Q: What does DFT-PBE give for TaW2Mo2C5 (P3m1) (P3m1 order with 20% unlike pairs)?
A: The density of states within about 0.4 eV of the Fermi level is 0.299 states/eV per atom.